First-principles data

Compound & Space group & Case & Functional & Remark & Result \\
\hline
UO$_3$ & Pm-3m, #221 & missing U atom & HSE06 hybrid DFT & The perfect crystal gains by a distortion that a defect or a carrier set off in another calculation, so it is probably unstable at 0 K, and these numbers are for the undistorted form & transition level above valence band (-2/-6) 2.00 eV; transition level below conduction band (-2/-6) 1.24 eV \\
ordered Mg$_{0.25}$Zn$_{0.75}$Se & I-42m, #121 & Ni substituting for Mg & HSE06 hybrid DFT & - & transition level above valence band (0/-1) 2.05 eV; transition level below conduction band (0/-1) 0.63 eV \\
Mo$_3$Bi$_{10}$O$_{24}$ & C2, #5 & C substituting for O, crystallographic site 4c, frac. coords. [0.18, 0.14, 0.84] & r²SCAN with HSE06 band edges & further charges may be stable & transition level above valence band (+4/+2) 2.21 eV; transition level below conduction band (+4/+2) 1.60 eV; transition level above valence band (+2/-2) 2.22 eV; transition level below conduction band (+2/-2) 1.60 eV \\
Ga$_2$CaO$_4$ & P2$_1$/c, #14 & N substituting for O, 4e site (0.14, 0.74, 0.07) & HSE06 hybrid DFT & - & transition level above valence band (+3/+2) 0.97 eV; transition level below conduction band (+3/+2) 3.91 eV; transition level above valence band (0/-1) 2.97 eV; transition level below conduction band (0/-1) 1.91 eV \\
BaB2Se6 & Cmce & B vacancy & HSE06 hybrid DFT & - & transition level above valence band (+1/-1) 0.76 eV; transition level below conduction band (+1/-1) 1.96 eV \\
GaTeCl & Pnnm, #58 & missing Te atom & HSE06 hybrid DFT & - & transition level above valence band (+2/0) 0.90 eV; transition level below conduction band (+2/0) 2.13 eV; transition level above valence band (0/-2) 2.39 eV; transition level below conduction band (0/-2) 0.64 eV \\
WZn$_2$O$_4$ & C2/c, #15 & Li substituting for Zn & DD-RSH-CAM & further charges may be stable & transition level above valence band (+1/-1) 1.13 eV; transition level below conduction band (+1/-1) 0.99 eV \\
ordered Mg$_{0.5}$Cd$_{0.5}$O & R-3m, #166 & native O interstitial & HSE06 hybrid DFT & - & transition level above valence band (+1/0) 0.30 eV; transition level below conduction band (+1/0) 2.63 eV \\
Ba3Sn2 & P43212 & Sb on Sn's site & r²SCAN with HSE06 band edges & further charges may be stable & transition level above valence band (+1/0) 0.73 eV; transition level below conduction band (+1/0) 0.02 eV \\
ordered MgBr$_{0.5}$Cl$_{1.5}$ & R-3m, #166 & Sc substituting for Mg, 9e site (0.5, 0, 0) & HSE06 hybrid DFT & - & transition level above valence band (+1/0) 4.18 eV; transition level below conduction band (+1/0) 2.34 eV \\
Hf$_2$ON$_2$ & P1, #1 & Fe substituting for Hf, 1a (0.53, 0.76, 0.72) & HSE06 hybrid DFT & - & transition level above valence band (0/-1) 0.48 eV; transition level below conduction band (0/-1) 2.68 eV; transition level above valence band (-1/-2) 1.89 eV; transition level below conduction band (-1/-2) 1.28 eV \\
α-Bi$_2$O$_5$Se & - & native O interstitial & r²SCAN+rVV10 with HSE06 band edges & further charges may be stable & transition level above valence band (0/-2) 2.29 eV; transition level below conduction band (0/-2) 1.77 eV \\